DFT results

Q: What does PET-MAD-S 1.6 (machine-learned potential) give for AlCHf2 MAX phase?
A: The B0 is 133 GPa.

Q: What does r2SCAN meta-GGA give for C2Ti3 (P-3m1, no. 164)?
A: The B0 is 164 GPa.

Task: estimate the rigid-ion Morse (force field) result for ordered Ba0.5Sr0.5ZrO3 (R3m, no. 160) (remark: doubtful).
Answer: B0 181 GPa

Task: estimate the MACE-MPA-0+D3(BJ) (machine-learned potential) result for S3Se3Sn2Zr (Cm, no. 8).
Answer: B0 34 GPa

Q: What does PET-MAD-S 1.6 (machine-learned potential) give for Ba4F10Sn (I4/m, no. 87)?
A: The B0 is 65 GPa.

Task: estimate the HSE06+D3 result for SnSe2 (R-3m) (on the lattice of ZrSe2).
Answer: B0 27 GPa

Task: estimate the r2SCAN meta-GGA result for Fe4CoPd2Ni (I4/mmm).
Answer: B0 174 GPa

Q: What does Stillinger-Weber (force field) give for ordered HgS0.75Te0.25 (Pm, no. 6) (with the lattice vectors of Cd4S3Te)?
A: The B0 is 61 GPa.

Q: What does r2SCAN meta-GGA give for VSe (Cmcm)?
A: The B0 is 85 GPa.

Q: What does MACE-MPA-0 (machine-learned potential) give for CuGe2NiSc (I-4m2, no. 119)?
A: The B0 is 119 GPa.

Task: estimate the r2SCAN meta-GGA result for VPt3 (P63/mmc).
Answer: B0 260 GPa

Q: What does Stillinger-Weber (force field) give for ordered Hg0.4Zn0.6Te (R3m, no. 160)?
A: The B0 is 49 GPa.

Q: What does PET-OMat-S (machine-learned potential) give for Pd4VW (P4/mmm, no. 123)?
A: The B0 is 181 GPa.

Task: estimate the MACE-MPA-0 (machine-learned potential) result for Ni3S (C2/m).
Answer: B0 135 GPa

Q: What does DFT (PBEsol) give for Ge2Ni4Si2Zr3 (Immm, no. 71)?
A: The B0 is 177 GPa.

Task: estimate the DFT (PBEsol) result for K2FeSe2 (Ibam).
Answer: B0 25 GPa